Calculated properties

compound, symmetry, case, theory, remark, result
β-Si₃N₄(0001) with NH₂ and NH coverages of 6.0 and 6.0 nm⁻², -, "band of the antisymmetric N-H stretch of hydrogen-bonded NH2 bonded to Si (one mode per cell) at the reacting site after the step N-H* + Hf(NEtMe)4 → N-Hf(NEtMe)3* + HNEtMe, slab model with a cell area of 1.5 nm²", DFT-PBEsol, not checked against measurements; the product may have lower forms, surface-normal component of the infrared intensity per cell 27 km/mol
GaInZnO₄, R3m, "substitutional phosphorus on the gallium site (P_Ga), ordered structure, charge state +2, phonon-carrier scattering neglected, defect concentration 1×10²⁰ cm⁻³, directionally averaged", PBEsol (partly with r2SCAN force constants) + T-matrix and Boltzmann transport, "the same calculation in r2SCAN missed its lab check on dopants that give free carriers; the real, disordered material conducts heat much less well", lattice thermal conductivity at 300 K with defect scattering from the mass difference only 22.8 W/m-K
anatase (TiO₂), -, "substitutional iron on the titanium site (Fe_Ti), charge +1, spin 3/2, about D2d symmetry, nucleus: O with 3 Ti at 1.88 to 1.99 Å, 4.21 Å from the atom with the most spin, mean of 4 alike", DFT-HSE06, "a lower, rearranged state exists", ¹⁷O principal hyperfine coupling constant (smallest in magnitude) -0.07 MHz; principal component of A(¹⁷O) with the second-largest magnitude -0.18 MHz; largest-magnitude principal value of the ¹⁷O hyperfine tensor 0.88 MHz; core correction A1c to the ¹⁷O Fermi-contact hyperfine coupling -0.33 MHz
gaseous RuCl2(CO)4⁺, -, "doublet, cation of: tetracarbonyldichlororuthenium", ωB97X-D3(BJ), -, Hirshfeld charge of the ruthenium atom 0.36 e; Hirshfeld charge q(Cl) per atom 0.01 e; algebraically smallest Hirshfeld charge of an individual carbon monoxide ligand 0.14 e; highest q_Hirshfeld among the carbonyl ligands 0.17 e; Hirshfeld Nα − Nβ for the Ru atom 0.01; Hirshfeld ρs per Cl atom 0.50
Si(100)-(2×1) with one OH and one H coadsorbed on each dimer in a non-alternating arrangement along the row, -, "surface Si atom (bonded to O and Si, and to 2 O of the adsorbate; 0.4 Å below the adsorbate-free surface's top heavy atom) beside reacted RuO4 (split into O2Ru (on Si) and 2 × O (on Si)), at a coverage of 0.85/nm²", r2SCAN ΔSCF on r2SCAN+rVV10 geometries, "its lab check passed, but had no case like this; other products may be lower", Si 2p3/2 XPS binding energy referred to the vacuum level of the surface before adsorption and calibrated to a single measured peak 105.77 eV; Si 2p3/2 core-level shift with respect to the substrate line 2.20 eV; ΔBE_initial(Si 2p3/2) vs. substrate peak 1.02 eV; Si 2p3/2 core-level shift from the substrate line (final-state part only) 1.18 eV
clean NiSi(010) surface (indexed in Pnma with b as the shortest axis), -, "surface Ni atom (bonded to 4 Si, and to Cl and Mo of the adsorbate; 0.3 Å above the adsorbate-free surface's top heavy atom) beside intact adsorbed MoOCl4, at a coverage of 0.89/nm²", r2SCAN ΔSCF on r2SCAN+rVV10 geometries, "its lab check passed, but had no case like this; the thin slab distorts; the surface is metastable, as it has a lower form; at best metastable, as a reacted form is lower", Ni 2p3/2 core-level shift with respect to the substrate line -0.76 eV; ΔBE_initial(Ni 2p3/2) vs. substrate peak -0.69 eV; Ni 2p3/2 core-level shift from the substrate line (final-state part only) -0.07 eV
gas-phase reaction Si2H6 → SiH3SiH2 + H, -, -, r2SCAN-D4//PBE0-D3(BJ), not checked against measurements, ΔrH(298 K) 354.0 kJ mol⁻¹
reaction Ru(chd)* + O* → Ru* + cyclo[CH(O)CH2CH2CHCHCH]* on Ru(0001), -, "chd: 1,3-cyclohexadiene", optB88-vdW//rev-vdW-DF2, this method puts whole depositions too far uphill, ΔrE for separately adsorbed species 0.76 eV
"dried non-crystalline SiO₂ with strained, surface-exposed Si and free OH at an areal density of 1.4 nm⁻²", -, "Cl atom (bonded to Mo; Cl-Mo 2.24 Å) of intact adsorbed MoOCl4, at a coverage of 0.69/nm²", r2SCAN ΔSCF on r2SCAN+rVV10 geometries, "not checked against measurements; one small patch, and a learned potential made the glass; the surface is metastable, as it has a lower form; at best metastable, as a reacted form is lower; less sure, as electrons probably drifted into a level that the hole pulls down", Cl 2p3/2 BE shift (reference: Cl attached to Mo in MoOCl₄ vapor) 0.22 eV; screening contribution to the Cl 2p3/2 binding energy shift with respect to Cl bound to Mo in gaseous MoOCl₄ -0.86 eV
monoclinic HfO₂, -, "substitutional ruthenium on the hafnium site (Ru_Hf), charge +2, spin 1, about C1 symmetry, nucleus: O with 1 Ru at 2.03 Å and 3 Hf at 2.22 to 2.35 Å, 2.03 Å from the atom with the most spin", r2SCAN on HSE06 geometries, -, oxygen-17 quadrupole coupling constant (QCC) -5.71 MHz; site spin magnetisation (Voronoi-cell integration) 0.087 electrons
amorphous oxide with a metal composition of In:Ga:Zn = 4:1:1, -, "O atom (neighbours In at 2.12 Å (which has 5 O), In at 2.20 Å (5 O), In at 2.20 Å (6 O), In at 2.22 Å (6 O); 3.11 Å from the defect) at an O vacancy (charge +1; the missing O was bonded to 4 In; nearest metals In at 2.2 Å, In at 2.3 Å, In at 2.5 Å, In at 2.7 Å and Ga at 3.3 Å)", HSE06 on r2SCAN geometries, a learned potential made the glass; it may ionize in a larger cell; this form is never the stable one in HSE06, s-channel spin population in the atom's projector augmented-wave sphere 0.010 electrons; p-projected spin density integrated over the atomic PAW sphere 0.052 electrons
"AsH₃ on an initially clean (111) surface of CoSi₂, topmost layers Si-Co-Si", -, "not dissociated, surface concentration 0.91E14 cm-2", r2SCAN+rVV10, -, shortest adsorbate–surface As–Co distance 2.29 Å; largest change in As-H bond length on adsorption -0.006 Å
ZnO (P63mc) at a doping level of 1.2×10²¹ cm⁻³ (2.78% substitution of Zn by Ga), -, "periodic charge-neutral doping, pristine r2SCAN lattice constants, SOC not included", TASK on r2SCAN geometries, the same calculation in HSE06 missed its lab check, Moss–Burstein shift from rigid-band filling of the pure host to the same electron concentration 1.281 eV; optical effective mass for the same electron doping modeled by a rigid Fermi-level shift in the undoped host 0.460 m_0; bare plasma energy for the same number of electrons in the rigid bands of the undoped host 1.88 eV
Hf6CoBi2, P-62m, r2SCAN structure, LAK, -, ⟨vF⟩ 4.20 ×10⁵ m/s
rock salt MgO, -, substitutional silver on the magnesium site (Ag_Mg), DD-RSH-CAM, this charge state isn't settled, "minimum Ag–O interatomic distance in charge state +3 1.97 Å; Δr(Ag) from the lattice site, q = +3 0.00 Å; minimum Ag–O interatomic distance in charge state +2 1.98 Å; Δr(Ag) from the lattice site, q = +2 0.01 Å; minimum Ag–O interatomic distance in charge state +1 2.13 Å; Δr(Ag) from the lattice site, q = +1 0.00 Å"
the gas-phase ion-pair formation e⁻ + Cu(acac)(SMe2) → Cu(acac)⁻ + Me2S⁺ + e⁻, -, acac: acetylacetonato, ωB97M-V//ωB97X-D3(BJ), not checked against measurements, 0 K thermochemical threshold energy 9.52 eV
wurtzite AlN with Ca on 4.17% of the cation sites and O on 4.17% of the anion sites, -, "stress-free, one quasi-random Al46Ca2N46O2 cell", DFT-r2SCAN, the same calculation in HSE06 missed its lab check, calculated band gap (counting any defect levels) 4.34 eV
"hydroxylated α-Al2O3(0001), with 15.3 bridging OH per nm²", -, "surface O atom (bonded to H and 2 Al, and to Ga of the adsorbate; donating 2 H bonds to O; 0.1 Å above the adsorbate-free surface's top heavy atom) beside intact adsorbed GaMe3, coverage 0.73 per nm²", r2SCAN ΔSCF on r2SCAN+rVV10 geometries, "its lab check passed, but had no case like this", O 1s XPS binding energy referred to the vacuum level of the surface before adsorption and calibrated to a single measured peak 536.04 eV; O 1s core-level shift with respect to the substrate line 1.80 eV; ΔBE_initial(O 1s) vs. substrate peak 1.51 eV; O 1s core-level shift from the substrate line (final-state part only) 0.29 eV
Ir(EtCp)(chd) adsorbed on Ir(111), -, "chd: 1,3-cyclohexadiene", rev-vdW-DF2, this method missed its lab check, "surface binding energy of the adsorbate, Eb (negative if bound) -1.29 eV; formation energy, ΔE_form, using solid Ir, CH₄ gas and H₂ gas as references 12.90 eV"
clean Cu₂O(111) surface, -, "ordered monolayer of the carboxylic acid C13H10O2 (R-COOH → RCOO* + H*, R = biphenyl-4-yl, H* on a surface anion), areal density 3.23 nm⁻², 1-molecule supercell", r2SCAN+rVV10 on rev-vdW-DF2 geometries, "this kind of calculation missed its lab check; such changes were mostly too negative; a non-stoichiometric surface may be more stable; protons moved, so the layer isn't quite the equation's product; includes a rearrangement of the surface", Φ_coated − Φ_uncoated (step in E_vac at zero band bending) -1.61 eV
surface reaction CH₃NC_ads → CH₂NC_ads + H_ads on single-crystal W(110), -, -, harmonic transition-state theory on RPBE//rev-vdW-DF2, -, "log10 k_fwd (s⁻¹) at 200 °C 3.2; log10 k_fwd (s⁻¹) at 300 °C 4.8; log10 k_fwd (s⁻¹) at 400 °C 5.9; 300 °C reverse rate constant per site at unit coverages, log10(k/s⁻¹) 5.7"
"indium zinc oxide (amorphous, 1 In per 3 Zn)", -, "O atom (bonded to 2 In and 1 Zn; 3.27 Å from the defect) at interstitial H (charge -1; as a hydroxyl; nearest metals Zn at 2.2 Å, In at 2.4 Å, Zn at 2.5 Å, In at 2.6 Å and Zn at 2.6 Å)", HSE06 on r2SCAN geometries, "such values missed their lab check; a learned potential made the glass; it may ionize in a larger cell; metals trap two of the electrons, and in HSE06 such forms are almost never as stable as charge +1; includes a lasting rearrangement of the glass", C_Q(¹⁷O) 5.47 MHz
α-GeSe, Pnma, zinc at an interstitial site (Znᵢ), DFT-HSE06, a lower state may be missing; this method missed its lab check, transition level (+2/0) above Ev 0.70 eV; transition level (+2/0) below Ec 0.65 eV
wurtzite AlN, P6₃mc, "aluminum vacancy (V_Al), charge -2, spin 1/2, about Cs symmetry, nucleus: Al with 4 N at 1.80 to 1.93 Å, 3.76 Å from the atom with the most spin, mean of 4 alike", r2SCAN on HSE06 geometries, -, aluminum-27 nuclear quadrupole coupling eQV_zz/h -8.98 MHz; site spin magnetisation (Voronoi-cell integration) -0.001 electrons